[PBEsol on HSE06 geometries] aluminium nitride (AlN), Pt on the Al site, charge +1, spin 1, about C3v symmetry, nucleus: Al with 4 N at 1.88 to 1.90 Å, 5.39 Å from the atom with the most spin, mean of 3 alike: ²⁷Al CQ = 1.83 MHz, local spin population from Voronoi analysis = 0.000 electrons
[DD-PBE0 on HSE06 geometries] θ-Al2O3 in C2/m, F on O's site next to a vacancy of O, charge 0, spin 1/2, on the O site with 3 Al at a mean 1.83 Å and the O site with 3 Al at a mean 1.79 Å, about C1 symmetry, nucleus: Al with 2 O at 1.82 to 1.85 Å and 1 Al at 2.46 Å, with the most spin: ²⁷Al CQ = 22.1 MHz, local spin population from Voronoi analysis = 0.271 electrons